Simulation summary

Ir(111)-(2×2) with 0.25 ML of O in fcc sites, surface Ir atom (bonded to 9 Ir, and to F of the adsorbate; 1.2 Å below the adsorbate-free surface's top heavy atom) beside intact adsorbed ClF3, coverage 0.98 per nm² | r2SCAN ΔSCF on r2SCAN+rVV10 geometries (remark: its lab check passed, but had no case like this; partly dissociated, with a bond stretched by over 18%; at best metastable, as a reacted form is lower) | Ir 4f7/2 BE (vs. EF, one-point calibration to experiment) 60.60 eV | XPS chemical shift of Ir 4f7/2 from the substrate component -0.21 eV | initial-state term of ΔEB(Ir 4f7/2) relative to the substrate line -0.23 eV | relaxation contribution to the Ir 4f7/2 chemical shift with respect to the substrate peak 0.02 eV